K2Cu8S7 [Imm2] by r²SCAN → volumetric mass density 4.43 g/cm3, energy above the lowest-energy combination of other phases 32 meV atom⁻¹, atomization energy per atom 3.64 eV per atom, total DOS at the Fermi energy 0.62 per eV per atom
Rh2MnSi [Fm-3m], transition: Curie by PBE linear response, Monte Carlo → T_C (linear response) 414 K
ZnSn2Sb2 [P-3m1] by r²SCAN → net magnetic moment μ 0.00 Bohr magnetons per atom
Mo3TeSe3 [R-3] by r2SCAN+rVV10 → enthalpy of formation -0.52 eV per atom
Mn2NiPtSb2 [R3m] by r²SCAN → average volume per atom 18.5 Å³ per atom
half-Heusler MnNiSb [F-43m], transition: Curie by r2SCAN linear response → linear-response mean-field estimate of the Curie point 1208 K, linear-response Curie–Weiss temperature Θ_CW 1208 K, magnon bandwidth from linear-response theory 199 meV, spin wave stiffness coefficient calculated by the linear-response method 333 meV Å²; vs experiment: Curie-Weiss temperature = 910 K
GdCo2Si2 [I4/mmm] by r²SCAN → net magnetic moment μ 0.00 Bohr magnetons per atom
TcBr3 [P-62m] by r2SCAN+rVV10 → net magnetic moment μ 0.00 Bohr magnetons per atom